First-principles data

AgRuF₇ (space group No. 74)
functional: r2SCAN+rVV10
formation energy from the elements: -1.75 eV/atom